Simulation summary

According to r2SCAN, MoPt2Ge3 (Pmc21, No. 26) has an average interband contribution to Im(ε) in the 800–2500 nm range of 16.
According to r2SCAN, La2RuPt3Al4 (P-4m2, No. 115) has an absorptive part of the interband relative permittivity at 3 eV of 8.4 and an absorptive part of the interband relative permittivity at 5 eV of 6.5.
At the r2SCAN+rVV10 level, Ca4SbAs2 (I-42d, No. 122) shows a ρλ along the worst axis of 33.8 ×10⁻¹⁶ Ω m².
At the r2SCAN with spin–orbit coupling level, Mn2AuC (R-3m, No. 166) shows a magneto-crystalline anisotropy energy density K_MCA of -2.49 MJ/m³ and a magnetocrystalline anisotropy energy of -0.38 meV per magnetic atom.